Simulation summary

## rhombohedral CO3Pb (space group R-3c)
HSE results
calculated band-gap energy: 4.49 eV
experiment: CO3Pb (Pnma): band gap = 4.4 eV

## elpasolite F6NaRb2Sc
HSE results
calculated Eg^dir: 9.53 eV

## yellow ITl
HSE results
calculated Eg^dir: 2.74 eV
experiment: band gap = 2.79 eV

## rhombohedral Bi2LuO6Sc (space group R3)
r2SCAN+D4 results
E_form: -2.59 eV/atom

## CaSiF6 (space group R-3)
r2SCAN+rVV10 results
frequency of the lowest Γ-point optical mode: 122 cm^-1
wavenumber of the highest vibrational mode at the Brillouin zone center with TO–LO splitting: 848 cm^-1

## triclinic ordered In0.5Ga1.5Se3 (space group P1), gap: HSE06, wavelength: 1550, thickness: 500
r2SCAN with independent particles and HSE06's gap, at long wavelengths results
n(0) (IPA): 2.61
zero-frequency birefringence at the independent-particle level: 0.021

## orthorhombic Ge3Mo3O16Zn4 (space group Pmn21)
r2SCANh results
calculated Eg^dir: 2.86 eV
calculated density: 6.19 g cm⁻³

## 1H-AlCaSi (space group P-6m2)
BEEF-vdW results
volume: 22.4 Å³/atom

## B2 LuZn (space group Pm-3m)
r²SCAN results
E_form: -0.38 eV/atom

## orthorhombic Ga2I4Sr (space group Cmcm)
r2SCAN+rVV10 results
calculated density: 4.82 g cm⁻³
signed distance to the hull of all other phases (positive above): 124 meV per atom
cohesive energy: 2.91 eV/atom

## tetragonal In8Pb2Sr3Te3 (space group P4/mmm)
r2SCAN+rVV10 results
calculated density: 6.55 g cm⁻³
cohesive energy: 3.22 eV/atom
total DOS at the Fermi energy: 0.274 per eV per atom

## trigonal BrInSe2Sn2 (space group P3m1)
r2SCAN+rVV10 results
calculated Eg^dir: 0.18 eV